Simulation summary

Task: estimate the GGA-PBEsol result for the band of the torsion of OH bonded to Si (one mode per cell) at the reacting site before the step O-H* + O-SiMe2(NMe2)* → (O)2SiMe2* + HNMe2 (earlier: SiMe2(NMe2)2 binds at O-H and loses NMe2 as HNMe2) on amorphous SiO2 surface carrying 4.1 × 10¹⁴ OH/cm² (supercell cross-section 1.5 nm²) (remark: not checked against measurements; one small patch, and a learned potential made the glass).
Answer: infrared band strength per cell for out-of-plane polarisation 1.3 km/mol

Task: estimate the r2SCAN+rVV10 result for the band of the Si-H stretch of SiH bonded to Ge and two Si (one mode per cell) at the reacting site after the step Si2H6(g) → Si2H5* + H* (at the two atoms of one dimer (bare Si and bare Ge)) on otherwise H-terminated Si(001)-2×1 (supercell cross-section 2.4 nm²) (remark: not checked against measurements; this method's intensities are noisy on Si and Ge, and weak ones by twofold or more; the product may have lower forms).
Answer: infrared band strength per cell for out-of-plane polarisation 13 km/mol

Q: What does GGA-PBEsol give for the band of the bend of NH bonded to two Si (mixed with the torsion of OH bonded to Si; bend of OH bonded to Si; the lower in wavenumber of 2 such; 9 modes per cell) on β-Si3N4(0001) functionalized with OH at 6.0/nm² and NH at 6.0/nm² (supercell cross-section 1.5 nm²) (remark: not checked against measurements)?
A: The infrared band strength per cell for out-of-plane polarisation is 21 km/mol.